Simulation summary

crystal  case  method  remark  result
CuInP2Se6 monolayer isostructural with monolayer CuInP2S6  at -2% biaxial strain, relaxed from a polar start, dipole pointing up  DFT (PBEsol)  not checked against measurements; another form is lower than the polar one  calculated band-gap energy 1.03 eV
polar o-Hf0.25Zr0.75O2 with 6.25% of the cations replaced by Sr and 3.12% of the O sites left vacant as compensation  stress-free, one quasi-random Zr23Hf7Sr2O62 cell, uniform polarization reversal with oxygen crossing the cation planes, through Pbcm  HSE06 on r²SCAN+rVV10 geometries  -  calculated band-gap energy (at the transition state) 4.88 eV
cation-codoped polar orthorhombic HfO2 containing Y (3.12% of cation sites) and V (3.12% of cation sites)  stress-free, one quasi-random Hf30YVO64 cell  HSE06 on r²SCAN+rVV10 geometries  not checked against measurements  calculated band-gap energy (counting any defect levels) 3.04 eV
zinc blende AlN with B on 8.33% of the cation sites and La on 8.33% of the cation sites  stress-free, one quasi-random Al40B4La4N48 cell  HSE06 on r²SCAN+rVV10 geometries  this method missed its lab check  calculated band-gap energy (counting any defect levels) 3.58 eV
charge-compensated Ba-doped tetragonal HfO2 (P42/nmc) with Ba on 6.25% of cation sites and vacancies on 3.12% of O sites  clamped to the polar phase's (001) plane at -2% biaxial strain, in its own lowest orientation, one quasi-random Hf30Ba2O62 cell  HSE06 on r²SCAN+rVV10 geometries  not checked against measurements; the tetragonal cell is distorted, and is tetragonal only on average  calculated band-gap energy (counting any defect levels) 5.81 eV
charge-compensated Gd-doped tetragonal HfO2 (P42/nmc) with Gd on 12.5% of cation sites and vacancies on 3.12% of O sites  clamped to the polar phase's (001) plane at -2% biaxial strain, in its own lowest orientation, one quasi-random Hf28Gd4O62 cell  HSE06 on r²SCAN+rVV10 geometries  not checked against measurements; the tetragonal cell is distorted, and is tetragonal only on average; 4f levels left out  calculated band-gap energy (counting any defect levels) 5.96 eV
Gd/F co-substituted polar orthorhombic HfO2, Gd at 6.25% of the cation sublattice and F at 3.12% of the anion sublattice  stress-free, one quasi-random Hf30Gd2O62F2 cell, uniform polarization reversal through the tetragonal structure  HSE06 on r²SCAN+rVV10 geometries  the tetragonal structure is distorted; 4f levels left out  calculated band-gap energy (at the transition state) 6.36 eV
perovskite SrHfO3 with 2 Er for Hf and 1 O vacancy in 8 formula units  lowest arrangement found, stress-free, space group Pm  DD-PBE0 on r²SCAN+rVV10 geometries  not checked against measurements; 4f levels left out  calculated band-gap energy 4.79 eV
Mg/Mo co-doped tetragonal ZrO2 (P42/nmc) with 6.25% Mg and 6.25% Mo on the cation sites  stress-free, one quasi-random Zr28Mg2Mo2O64 cell  DFT-LDA  not checked against measurements  calculated band-gap energy (counting any defect levels) 2.20 eV
Mg-Zr co-doped h-BN-like AlN (16.7% Mg, 16.7% Zr of cation sites), constrained to be planar  clamped to the wurtzite phase's (0001) plane at -2% biaxial strain, one quasi-random Al32Mg8Zr8N48 cell  DFT-LDA  the same calculation in HSE06 missed its lab check  calculated band-gap energy (counting any defect levels) 0.66 eV
zinc blende AlN with Ti on 2.08% of the cation sites and C on 2.08% of the anion sites  stress-free, one quasi-random Al47TiCN47 cell  HSE06 on r²SCAN+rVV10 geometries  this method missed its lab check  calculated band-gap energy (counting any defect levels) 4.00 eV
orthorhombic antipolar polymorph of ZrO2 with Pbca symmetry  clamped to the polar phase's (101) plane at +3% biaxial strain, in its own lowest orientation  r²SCAN+rVV10  not checked against measurements  calculated band-gap energy 4.16 eV
16-formula-unit rock-salt MgO cell with 1 Hf on the Mg sublattice and 1 empty Mg site  lowest arrangement found, stress-free, space group I4/mmm  HSE06 on r²SCAN+rVV10 geometries  not checked against measurements  calculated band-gap energy 6.46 eV
polar o-Hf0.25Zr0.75O2 with 6.25% of the cations replaced by La and 1.56% of the O sites left vacant as compensation  stress-free, one quasi-random Zr23Hf7La2O63 cell, uniform polarization reversal with oxygen crossing the cation planes, through Pbcm  HSE06 on r²SCAN+rVV10 geometries  -  calculated band-gap energy (at the transition state) 4.99 eV
polar o-HfO2 with 6.25% of the cations replaced by Er and 1.56% of the O sites left vacant as compensation  (111) film at +2% biaxial strain, one quasi-random Hf30Er2O63 cell, uniform polarization reversal through the tetragonal structure  HSE06 on r²SCAN+rVV10 geometries  the tetragonal structure is distorted; 4f levels left out  calculated band-gap energy (at the transition state) 5.40 eV
Ca-Ti co-doped h-BN-like AlN (16.7% Ca, 16.7% Ti of cation sites), constrained to be planar  clamped to the wurtzite phase's (0001) plane at +1% biaxial strain, one quasi-random Al32Ca8Ti8N48 cell  r2SCAN meta-GGA  the same calculation in HSE06 missed its lab check  calculated band-gap energy (counting any defect levels) 0.74 eV
wurtzite GaN with Cr on 4.17% of the cation sites  stress-free, one quasi-random Ga46Cr2N48 cell  HSE06 on r²SCAN+rVV10 geometries  this method missed its lab check  calculated band-gap energy (counting any defect levels) 1.96 eV
polar orthorhombic (Pca21) ZrO2 with Y on 3.12% of the cation sites and V on 3.12% of the cation sites  stress-free, one quasi-random Zr30YVO64 cell  HSE06 on r²SCAN+rVV10 geometries  not checked against measurements  calculated band-gap energy (counting any defect levels) 3.21 eV
polar o-Hf0.5Zr0.5O2 with 12.5% of the cations replaced by Sc and 3.12% of the O sites left vacant as compensation  clamped to the polar phase's (111) plane at -2% biaxial strain, in its own lowest orientation, one quasi-random Hf14Zr14Sc4O62 cell  HSE06 on r²SCAN+rVV10 geometries  not checked against measurements; the best-oriented polar phase is strongly distorted  calculated band-gap energy (counting any defect levels) 5.31 eV
Li-Sc co-doped h-BN-like ZnO (4.17% Li, 4.17% Sc of cation sites), constrained to be planar  stress-free, one quasi-random Zn44Li2Sc2O48 cell  HSE06 on r²SCAN+rVV10 geometries  this method missed its lab check  calculated band-gap energy (counting any defect levels) 2.74 eV
a (100) superlattice of anatase TiO2 and SnO2  3 and 1 cation planes in turn, stress-free, space group Pmma  DFT (PBEsol)  not checked against measurements  calculated band-gap energy 2.24 eV
Hf0.5Zr0.5O2:Se in the polar Pca21 orthorhombic phase, 1.56% anion-site substitution  stress-free, one quasi-random Hf16Zr16O63Se cell, lowest unconstrained path found for polarization reversal in 32 formula units  HSE06 on r²SCAN+rVV10 geometries  -  calculated band-gap energy (at the transition state) 4.31 eV
Zn-Hf co-doped wurtzite GaN with 16.7% Zn and 16.7% Hf on the cation sites  (0001) film at +2% biaxial strain, one quasi-random Ga32Zn8Hf8N48 cell, uniform polarization reversal through the layered hexagonal structure  HSE06 on r²SCAN+rVV10 geometries  -  calculated band-gap energy (at the transition state) 2.47 eV
Mg-Si co-doped h-BN-like GaN (16.7% Mg, 16.7% Si of cation sites), constrained to be planar  clamped to the wurtzite phase's (0001) plane at -2% biaxial strain, one quasi-random Ga32Mg8Si8N48 cell  HSE06 on r²SCAN+rVV10 geometries  this method missed its lab check  calculated band-gap energy (counting any defect levels) 2.89 eV
Be-Si co-doped wurtzite GaN with 16.7% Be and 16.7% Si on the cation sites  stress-free, one quasi-random Ga32Be8Si8N48 cell, uniform polarization reversal through the layered hexagonal structure  HSE06 on r²SCAN+rVV10 geometries  -  calculated band-gap energy (at the transition state) 2.96 eV
cation-codoped polar orthorhombic Hf0.5Zr0.5O2 containing Ba (6.25% of cation sites) and Nb (12.5% of cation sites)  stress-free, one quasi-random Hf13Zr13Nb4Ba2O64 cell  HSE06 on r²SCAN+rVV10 geometries  not checked against measurements  calculated band-gap energy (counting any defect levels) 3.94 eV
Na-Ga co-doped h-BN-like ZnO (16.7% Na, 16.7% Ga of cation sites), constrained to be planar  stress-free, one quasi-random Zn32Na8Ga8O48 cell  DFT (PBEsol)  the same calculation in HSE06 missed its lab check  calculated band-gap energy (counting any defect levels) 0.59 eV
wurtzite GaN with Be on 25% of the cation sites and Zr on 25% of the cation sites  stress-free, one quasi-random Ga24Be12Zr12N48 cell  HSE06 on r²SCAN+rVV10 geometries  this method missed its lab check  calculated band-gap energy (counting any defect levels) 3.18 eV
La/H co-substituted polar orthorhombic HfO2, La at 6.25% of the cation sublattice and H at 3.12% of the anion sublattice  stress-free, one quasi-random Hf30La2O62H2 cell, uniform polarization reversal through the tetragonal structure  HSE06 on r²SCAN+rVV10 geometries  the tetragonal structure is distorted  calculated band-gap energy (at the transition state) 5.83 eV
m-HfO2 (space group P21/c) with substitutional Sc at 3.12% of cation sites and H at 1.56% of anion sites  stress-free, one quasi-random Hf31ScO63H cell  HSE06 on r²SCAN+rVV10 geometries  not checked against measurements  calculated band-gap energy (counting any defect levels) 5.73 eV
polar orthorhombic (Pca21) Hf0.25Zr0.75O2 with Ti on 3.12% of the cation sites  stress-free, one quasi-random Zr24Hf7TiO64 cell  HSE06 on r²SCAN+rVV10 geometries  not checked against measurements  calculated band-gap energy (counting any defect levels) 4.69 eV
polar o-Hf0.5Zr0.5O2 with 3.12% of the cations replaced by Sr and 1.56% of the O sites left vacant as compensation  (001) film at +1% biaxial strain, one quasi-random Zr16Hf15SrO63 cell, lowest unconstrained path found for polarization reversal in 32 formula units  HSE06 on r²SCAN+rVV10 geometries  -  calculated band-gap energy (at the transition state) 5.17 eV